Computed values

TaWGe [No. 156]
functional: DFT-r2SCAN
density of states within about 0.2 eV of the Fermi energy: 0.435 states/eV per atom
average v_F: 5.472 10⁵ m/s
arithmetic mean of the Voigt and Reuss shear moduli: 66.57 GPa
aggregate Young's modulus Y (VRH): 177.8 GPa
second-order elastic constant C11: 252.8 GPa
second-order elastic constant C12: 112.4 GPa